Simulation summary

crystal	space group	functional	remark	result
orthorhombic Sc<sub>2</sub>Co<sub>5</sub>NiB<sub>4</sub>	Cmmm, orthorhombic	MACE-MPA-0 (machine-learned potential)	-	shear modulus (Hill average) 130.4 GPa; Young's modulus (Hill average) 326.6 GPa; highest zone-centre vibration of the computed cell 747.2 cm⁻¹; Poisson's ratio (Hill average) 0.253; longitudinal speed of sound in a polycrystal 7.721 km/s; transverse speed of sound in a polycrystal 4.443 km/s
orthorhombic Cu<sub>2</sub>O<sub>3</sub> (copper sesquioxide)	Fdd2, orthorhombic	PET-OMAD-S (machine-learned potential)	-	shear modulus (Hill average) 47.91 GPa; Young's modulus (Hill average) 124.6 GPa; Poisson's ratio (Hill average) 0.300; longitudinal speed of sound in a polycrystal 5.303 km/s; transverse speed of sound in a polycrystal 2.832 km/s; elastic Debye temperature 441.1 K
tetragonal YIn<sub>2</sub>Al	P4/mmm, tetragonal	HSE	-	shear modulus (Hill average) 36.97 GPa; Young's modulus (Hill average) 93.03 GPa; elastic constant C11 118.2 GPa; elastic constant C12 36.89 GPa; elastic constant C13 39.58 GPa; elastic constant C33 108.7 GPa
triclinic InGa<sub>2</sub>AsNSb	P1, triclinic	SevenNet-l3i5 (machine-learned potential)	-	shear modulus (Hill average) 18.50 GPa; Young's modulus (Hill average) 49.36 GPa; highest zone-centre vibration of the computed cell 390.9 cm⁻¹; Poisson's ratio (Hill average) 0.334; longitudinal speed of sound in a polycrystal 3.575 km/s; transverse speed of sound in a polycrystal 1.786 km/s
tetragonal Fe<sub>2</sub>Rh<sub>6</sub>Al<sub>3</sub>Ga	I4mm, tetragonal	PET-OMat-S (machine-learned potential)	-	shear modulus (Hill average) 84.87 GPa; Young's modulus (Hill average) 220.8 GPa; highest zone-centre vibration of the computed cell 340.9 cm⁻¹; energy of mixing from FeRh3Al2 and FeRh3Ga2 in the P4/mmm structure 0.702 meV/atom; Poisson's ratio (Hill average) 0.301; longitudinal speed of sound in a polycrystal 5.769 km/s
TaTiN2	P-62m	PET-OMAD-S (machine-learned potential)	-	shear modulus (Hill average) 185.6 GPa; Young's modulus (Hill average) 456.4 GPa; elastic constant C11 516.6 GPa; elastic constant C12 129.5 GPa; elastic constant C13 148.0 GPa; elastic constant C33 666.9 GPa
rhombohedral CaYS<sub>2</sub>	R-3m, rhombohedral	PET-OMat-S (machine-learned potential)	-	shear modulus (Hill average) 45.55 GPa; Young's modulus (Hill average) 112.7 GPa; elastic constant C11 129.0 GPa; elastic constant C12 35.70 GPa; elastic constant C13 49.31 GPa; elastic constant C33 114.8 GPa
cubic V<sub>3</sub>Cu	Pm-3n, cubic	LDA	doubtful	shear modulus (Hill average) 86.25 GPa; Young's modulus (Hill average) 227.7 GPa; elastic constant C11 370.9 GPa; elastic constant C12 131.2 GPa; elastic constant C44 69.03 GPa; Poisson's ratio (Hill average) 0.320
trigonal La<sub>2</sub>Ag<sub>3</sub>NiAl<sub>2</sub>	P3m1, trigonal	PET-OMat-S (machine-learned potential)	-	shear modulus (Hill average) 26.37 GPa; Young's modulus (Hill average) 70.29 GPa; elastic constant C11 117.3 GPa; elastic constant C12 60.32 GPa; elastic constant C13 46.75 GPa; elastic constant C33 94.65 GPa
tetragonal CsK<sub>4</sub>CuO<sub>2</sub>S	P4/mmm, tetragonal	GGA-PBEsol	-	shear modulus (Hill average) 11.46 GPa; Young's modulus (Hill average) 30.08 GPa; elastic constant C11 47.19 GPa; elastic constant C12 10.74 GPa; elastic constant C13 15.43 GPa
rhombohedral Y<sub>3</sub>InCu<sub>4</sub>O<sub>8</sub>	R-3m, rhombohedral	PET-OMAD-S (machine-learned potential)	-	shear modulus (Hill average) 40.15 GPa; Young's modulus (Hill average) 108.7 GPa; elastic constant C11 177.9 GPa; elastic constant C12 67.63 GPa; elastic constant C13 95.39 GPa; elastic constant C33 286.4 GPa
orthorhombic HfSc<sub>2</sub>Mn<sub>3</sub>Ge<sub>3</sub>	Amm2, orthorhombic	PET-OMat-S (machine-learned potential)	-	shear modulus (Hill average) 67.03 GPa; Young's modulus (Hill average) 166.8 GPa; highest zone-centre vibration of the computed cell 294.2 cm⁻¹; energy of mixing from ScMnGe and HfMnGe in the P-62m structure -1.222 meV/atom; Poisson's ratio (Hill average) 0.244; longitudinal speed of sound in a polycrystal 5.176 km/s
δ-NiIn	Pm-3m, cubic	PET-OMAD-S (machine-learned potential)	-	shear modulus (Hill average) 38.71 GPa; Young's modulus (Hill average) 105.3 GPa; elastic constant C11 150.9 GPa; elastic constant C12 113.1 GPa; elastic constant C44 62.35 GPa; highest zone-centre vibration of the computed cell 202.1 cm⁻¹
tetragonal Mg<sub>4</sub>ZnSe<sub>5</sub>	I4/m, tetragonal	GGA-PBEsol	-	shear modulus (Hill average) 43.51 GPa; Young's modulus (Hill average) 107.4 GPa; elastic constant C11 125.4 GPa; elastic constant C12 39.94 GPa; elastic constant C13 37.27 GPa
cubic HfAuAl	F-43m, cubic	GGA-PBEsol	-	shear modulus (Hill average) 62.67 GPa; Young's modulus (Hill average) 162.8 GPa; elastic constant C11 199.5 GPa; elastic constant C12 102.2 GPa; elastic constant C44 74.23 GPa
tetragonal ScY<sub>4</sub>N<sub>5</sub>	I4/m, tetragonal	PET-MAD-S 1.6 (machine-learned potential)	-	shear modulus (Hill average) 124.0 GPa; Young's modulus (Hill average) 292.1 GPa; elastic constant C11 318.3 GPa; elastic constant C12 69.19 GPa; elastic constant C13 67.15 GPa; elastic constant C33 315.4 GPa